Simulation summary

RaSr2I6 (P31m) by r²SCAN → electronic permittivity by r2SCAN 3.79
Ba-Pd compound BaPd5 (P6/mmm) by r²SCAN → net moment 0.00 μB per atom
potassium cobalt iron selenide (KCoFeSe2) (I-4m2) by r²SCAN → volume 20.9 Å³ per atom
LiCr2F6 (P1) by r²SCAN → volume 11.7 Å³ per atom
Mn2NaAsTe (I41md) by r2SCAN+rVV10 → computed least direct gap 1.18 eV
Hf2ON2 (P-3m1) by r²SCAN → density 11.27 g/cm³, energy above competing phases 169 meV/atom, cohesive energy 7.37 eV/atom
Hg3Re2O8 (P-1) by HSE → computed least direct gap 2.88 eV
Dion–Jacobson layered perovskite Ta2LaCsO7 by r²SCAN → computed band gap 2.82 eV
calcium osmium nitride (Ca5Os2N6) (I4/mmm) by GGA-PBE → volume 15.7 Å³ per atom
BeSO4·4H2O (P-4m2) by r2SCAN+rVV10 → net moment 0.00 μB per atom
P3N3Br6 (Cm) by r2SCAN+D4 → computed band gap 3.45 eV
cerium palladium arsenide (CePd2As2) (I4/mmm) by r²SCAN → energy of formation -0.94 eV per atom
GaSe (gallium(II) selenide) (P-6m2) by r2SCAN+rVV10 → density 5.03 g/cm³, energy above competing phases -90 meV/atom, cohesive energy 3.54 eV/atom [experimental value: GaSe (hexagonal, P63/mmc): density = 5.03 g/cm³]
calcium manganese scandium oxide (Ca3Mn4Sc2O11) (Cm) by HSE → band gap by HSE06 1.08 eV
lithium silver sulfide (LiAgS) (P42/ncm) by GGA-PBEsol → computed least direct gap 1.79 eV
manganese cobalt tin arsenide (Mn3Co6Sn2As) (Immm) by r²SCAN → volume 12.7 Å³ per atom